Simulation summary

Within WC, AgCl (P6₃mc) is found to have an energy difference ΔE vs. the rock salt (B1) structure of 21.93 meV/atom.